First-principles data

When [Co(C$_4$H$_5$NO$_4$)(H$_2$O)$_3$] in water (octahedral, quartet, ligand bound by 1 amine N and 2 carboxyl O; ligand, in any protonation state: L-aspartate) is calculated with ωB97M-V/SMD//B3LYP-D4 with no outer waters, the IAO net charge q(Co) is 1.39 e, the intrinsic atomic orbital charge on the L-aspartate ligand is -1.63 e, the mean IAO partial charge on the H₂O ligands is 0.08 e, the q$_{IAO}$(most positive H) is 0.433 e and the spin population on Co is 2.77.